scalar-relativistic r²SCAN run on an isolated pair of neutral Ni and Rb atoms, lowest electronic state found finished: highest occupied orbital energy (2 Å apart) = -2.97 eV, highest occupied orbital energy (2.2 Å apart) = -3.26 eV, highest occupied orbital energy (2.4 Å apart) = -3.02 eV
scalar-relativistic r²SCAN run on an isolated pair of neutral Sr and Nb atoms, lowest electronic state found finished: highest occupied orbital energy (0.3 Å apart) = -4.32 eV, highest occupied orbital energy (0.35 Å apart) = -1.01 eV, highest occupied orbital energy (0.4 Å apart) = -2.68 eV, highest occupied orbital energy (0.45 Å apart) = -5.07 eV, highest occupied orbital energy (0.5 Å apart) = -5.48 eV, highest occupied orbital energy (0.6 Å apart) = -4.90 eV
scalar-relativistic r²SCAN run on free pair of neutral fluorine and sulfur atoms, lowest electronic state found finished: highest occupied orbital energy (1.4 Å apart) = -5.42 eV
scalar-relativistic r²SCAN run on an isolated pair of neutral Be and Al atoms, lowest electronic state found finished: highest occupied orbital energy (2 Å apart) = -4.39 eV, highest occupied orbital energy (2.2 Å apart) = -4.13 eV
scalar-relativistic r²SCAN run on free pair of neutral carbon and bismuth atoms, lowest electronic state found finished: highest occupied orbital energy (1.8 Å apart) = -6.27 eV, highest occupied orbital energy (2 Å apart) = -5.93 eV
scalar-relativistic r²SCAN run on free pair of neutral fluorine and yttrium atoms, lowest electronic state found finished: highest occupied orbital energy (1.6 Å apart) = -3.85 eV
scalar-relativistic r²SCAN run on free pair of neutral niobium and ruthenium atoms, lowest electronic state found finished: highest occupied orbital energy (0.3 Å apart) = -4.16 eV, highest occupied orbital energy (0.35 Å apart) = -2.97 eV, highest occupied orbital energy (0.4 Å apart) = -3.09 eV, highest occupied orbital energy (0.45 Å apart) = -3.18 eV, highest occupied orbital energy (0.5 Å apart) = -3.85 eV, highest occupied orbital energy (0.6 Å apart) = -3.66 eV
scalar-relativistic r²SCAN run on free pair of neutral lithium and copper atoms, lowest electronic state found finished: highest occupied orbital energy (0.3 Å apart) = -3.94 eV, highest occupied orbital energy (0.35 Å apart) = -3.89 eV, highest occupied orbital energy (0.4 Å apart) = -3.83 eV, highest occupied orbital energy (0.45 Å apart) = -3.77 eV, highest occupied orbital energy (0.5 Å apart) = -3.68 eV, highest occupied orbital energy (0.6 Å apart) = -3.65 eV
scalar-relativistic r²SCAN run on free pair of neutral niobium and tellurium atoms, lowest electronic state found finished: highest occupied orbital energy (2.4 Å apart) = -4.47 eV
scalar-relativistic r²SCAN run on an isolated pair of neutral Ca and Ru atoms, lowest electronic state found finished: highest occupied orbital energy (0.6 Å apart) = -3.54 eV, highest occupied orbital energy (0.7 Å apart) = -3.37 eV, highest occupied orbital energy (0.8 Å apart) = -4.15 eV, highest occupied orbital energy (0.9 Å apart) = -5.01 eV, highest occupied orbital energy (1 Å apart) = -5.74 eV, highest occupied orbital energy (1.1 Å apart) = -5.82 eV
scalar-relativistic r²SCAN run on free pair of neutral lithium and iodine atoms, lowest electronic state found finished: highest occupied orbital energy (0.1 Å apart) = -2.29 eV, highest occupied orbital energy (0.125 Å apart) = -2.07 eV, highest occupied orbital energy (0.15 Å apart) = -2.12 eV, highest occupied orbital energy (0.2 Å apart) = -4.38 eV, highest occupied orbital energy (0.25 Å apart) = -5.42 eV, highest occupied orbital energy (0.3 Å apart) = -4.84 eV
scalar-relativistic r²SCAN run on an isolated pair of neutral Ne and Pb atoms, lowest electronic state found finished: highest occupied orbital energy (0.6 Å apart) = -5.37 eV, highest occupied orbital energy (0.7 Å apart) = -5.12 eV, highest occupied orbital energy (0.8 Å apart) = -4.71 eV, highest occupied orbital energy (0.9 Å apart) = -4.20 eV, highest occupied orbital energy (1 Å apart) = -3.93 eV, highest occupied orbital energy (1.1 Å apart) = -4.49 eV
scalar-relativistic r²SCAN run on free pair of neutral argon and bismuth atoms, lowest electronic state found finished: highest occupied orbital energy (0.7 Å apart) = -3.60 eV, highest occupied orbital energy (0.8 Å apart) = -2.84 eV, highest occupied orbital energy (0.9 Å apart) = -3.28 eV, highest occupied orbital energy (1 Å apart) = -3.36 eV, highest occupied orbital energy (1.1 Å apart) = -3.40 eV, highest occupied orbital energy (1.2 Å apart) = -3.40 eV
scalar-relativistic r²SCAN run on free pair of neutral beryllium and chromium atoms, lowest electronic state found finished: highest occupied orbital energy (0.7 Å apart) = -2.88 eV, highest occupied orbital energy (0.8 Å apart) = -3.09 eV, highest occupied orbital energy (0.9 Å apart) = -3.37 eV, highest occupied orbital energy (1 Å apart) = -3.61 eV, highest occupied orbital energy (1.1 Å apart) = -3.86 eV, highest occupied orbital energy (1.2 Å apart) = -5.14 eV
scalar-relativistic r²SCAN run on free pair of neutral gallium and indium atoms, lowest electronic state found finished: highest occupied orbital energy (1.3 Å apart) = -5.73 eV, highest occupied orbital energy (1.4 Å apart) = -5.78 eV, highest occupied orbital energy (1.5 Å apart) = -5.57 eV, highest occupied orbital energy (1.6 Å apart) = -5.39 eV, highest occupied orbital energy (1.8 Å apart) = -5.06 eV, highest occupied orbital energy (2 Å apart) = -4.77 eV
scalar-relativistic r²SCAN run on free pair of neutral zirconium and osmium atoms, lowest electronic state found finished: highest occupied orbital energy (0.8 Å apart) = -2.99 eV, highest occupied orbital energy (0.9 Å apart) = -3.28 eV, highest occupied orbital energy (1 Å apart) = -3.39 eV, highest occupied orbital energy (1.1 Å apart) = -3.39 eV, highest occupied orbital energy (1.2 Å apart) = -3.37 eV, highest occupied orbital energy (1.3 Å apart) = -3.41 eV
scalar-relativistic r²SCAN run on free pair of neutral argon and copper atoms, lowest electronic state found finished: highest occupied orbital energy (1.8 Å apart) = -3.95 eV, highest occupied orbital energy (2 Å apart) = -4.14 eV, highest occupied orbital energy (2.2 Å apart) = -4.35 eV, highest occupied orbital energy (2.4 Å apart) = -4.56 eV, highest occupied orbital energy (2.6 Å apart) = -4.74 eV, highest occupied orbital energy (2.8 Å apart) = -4.81 eV
scalar-relativistic r²SCAN run on free pair of neutral scandium and cesium atoms, lowest electronic state found finished: highest occupied orbital energy (2 Å apart) = -2.80 eV, highest occupied orbital energy (2.2 Å apart) = -2.96 eV, highest occupied orbital energy (2.4 Å apart) = -2.91 eV, highest occupied orbital energy (2.6 Å apart) = -2.88 eV, highest occupied orbital energy (2.8 Å apart) = -2.84 eV, highest occupied orbital energy (3 Å apart) = -2.63 eV
scalar-relativistic r²SCAN run on free pair of neutral technetium and palladium atoms, lowest electronic state found finished: highest occupied orbital energy (1.3 Å apart) = -3.73 eV, highest occupied orbital energy (1.4 Å apart) = -3.79 eV, highest occupied orbital energy (1.5 Å apart) = -3.85 eV, highest occupied orbital energy (1.6 Å apart) = -3.57 eV, highest occupied orbital energy (1.8 Å apart) = -4.28 eV, highest occupied orbital energy (2 Å apart) = -4.50 eV
scalar-relativistic r²SCAN run on free pair of neutral carbon and cadmium atoms, lowest electronic state found finished: highest occupied orbital energy (0.15 Å apart) = -4.70 eV, highest occupied orbital energy (0.2 Å apart) = -5.65 eV, highest occupied orbital energy (0.25 Å apart) = -5.38 eV, highest occupied orbital energy (0.3 Å apart) = -5.30 eV, highest occupied orbital energy (0.35 Å apart) = -5.40 eV, highest occupied orbital energy (0.4 Å apart) = -5.40 eV
scalar-relativistic r²SCAN run on an isolated pair of neutral Tc and Pb atoms, lowest electronic state found finished: highest occupied orbital energy (1.5 Å apart) = -3.60 eV, highest occupied orbital energy (1.6 Å apart) = -4.00 eV, highest occupied orbital energy (1.8 Å apart) = -3.66 eV, highest occupied orbital energy (2 Å apart) = -4.12 eV, highest occupied orbital energy (2.2 Å apart) = -4.45 eV, highest occupied orbital energy (2.4 Å apart) = -4.72 eV
scalar-relativistic r²SCAN run on free pair of neutral palladium and cesium atoms, lowest electronic state found finished: highest occupied orbital energy (0.8 Å apart) = -2.67 eV, highest occupied orbital energy (0.9 Å apart) = -2.27 eV, highest occupied orbital energy (1 Å apart) = -2.50 eV, highest occupied orbital energy (1.1 Å apart) = -2.69 eV, highest occupied orbital energy (1.2 Å apart) = -2.84 eV, highest occupied orbital energy (1.3 Å apart) = -2.92 eV
scalar-relativistic r²SCAN run on free pair of neutral yttrium and niobium atoms, lowest electronic state found finished: highest occupied orbital energy (0.3 Å apart) = -4.04 eV, highest occupied orbital energy (0.4 Å apart) = -1.31 eV, highest occupied orbital energy (0.45 Å apart) = -5.44 eV, highest occupied orbital energy (0.5 Å apart) = -5.98 eV, highest occupied orbital energy (0.6 Å apart) = -5.89 eV, highest occupied orbital energy (0.7 Å apart) = -5.86 eV
scalar-relativistic r²SCAN run on neutral P atom interacting with a second neutral P atom in vacuum, lowest electronic state found finished: highest occupied orbital energy (0.125 Å apart) = -4.89 eV, highest occupied orbital energy (0.15 Å apart) = -5.46 eV, highest occupied orbital energy (0.2 Å apart) = -6.08 eV, highest occupied orbital energy (0.25 Å apart) = -6.23 eV, highest occupied orbital energy (0.3 Å apart) = -6.95 eV, highest occupied orbital energy (0.35 Å apart) = -7.11 eV